formula, space group, case, theory, remark, result
ZrGaAl2, P4/mmm, "Sc substituting for Zr, 1 in 8", PBEsol, -, energy of substitution -0.13 eV
ZrIrPtZn, I-4m2, "(100) surface, 6.1 Å film", BLYP, -, electron work function 3.42 eV
Al3Ni5, Cmmm, "Pt_Ni (next to 6 Al and 7 Ni), 1 in 20", HSE06, -, energy of substitution -0.88 eV
Pd6Pt2V(100) surface, Fmmm, 5.8 Å film, PBEsol, -, electron work function 5.05 eV
AsCaCu, I41md, "As_Cu^{0}, 30-atom cell, from the pure elements", PBEsol, -, E_f 0.39 eV
RuTi3Zn2, P4/mmm, -, LDA, -, density of states within about 0.2 eV of the Fermi energy 0.473 states/eV per atom
TaV2W3, P4/mmm, -, HISS, -, density of states within about 0.4 eV of the Fermi energy 0.689 states/eV per atom
CoSe, P-3m1, "Te_Se, 1 in 18", LDA, -, density of states within about 0.4 eV of the Fermi energy 0.961 states/eV per atom
Au7Ga2Zn2(010) surface, Imm2, 18.5 Å film, BEEF-vdW, -, density of states within about 0.2 eV of the Fermi energy 0.297 states/eV per atom
ordered Hf0.25Zr0.75Sb0.5P0.5, P3m1, -, PET-OMat-S (machine-learned potential), -, modulus of rigidity (Hill average) 68.56 GPa; VRH-averaged elastic modulus E 171.7 GPa; stiffness matrix element C11 178.6 GPa; stiffness matrix element C12 82.20 GPa; stiffness matrix element C13 78.53 GPa; stiffness matrix element C33 205.7 GPa
Ta5Ti5W2, C2/m, "Ti_Ta^{0} (site 1 of 3), 36-atom cell, from the pure elements", HSE06, doubtful: it includes the strain energy of another functional's geometry, E_f 0.29 eV
IrV11(001) surface, Immm, 12.5 Å film, HSE06, -, density of states within about 0.2 eV of the Fermi energy 0.788 states/eV per atom
AuPd2Sc5, I4/mcm, -, AM05, -, density of states within about 0.4 eV of the Fermi energy 1.206 states/eV per atom
Al2MgSe4, I-4, "Al_i^{0}, 35-atom cell", r2SCAN+rVV10, -, net magnetic moment of the simulation cell (spin only) 1 μ_B; max. atomic spin moment ms 0.243 μ_B
CaPd7, Fm-3m, "V_Pd^{0} (next to 12 Pd), 32-atom cell", r2SCAN, -, density of states within about 0.4 eV of the Fermi energy 1.082 states/eV per atom
CdGeK2SSe3, Cm, -, r2SCAN, -, theoretical band-gap energy 2.31 eV